{"compound": "BaSrScBiO6", "space_group": "R3, No. 146", "method": "DFT-HSE06", "remark": "doubtful: it includes the strain energy of another functional's geometry", "energy of mixing from Ba2ScBiO6 and Sr2ScBiO6 in the R-3 structure [meV/atom]": 9.817}